unsupported monoclinic θ-Al2O3(001) film (C2/m, 5 cation layers), pristine surface, indexed using lattice parameters 11.8, 2.9 and 5.6 Å by r²SCAN+rVV10 (remark: not checked against measurements) -> surface stress fxx (x along the 2.90 Å cell edge, tensile > 0) -2.65 N/m, surface stress τ transverse to the 2.90 Å unit-cell edge (τ > 0 tensile) 5.58 N/m, unsigned shear surface stress along the cell's 2.90 Å side 0.00 N/m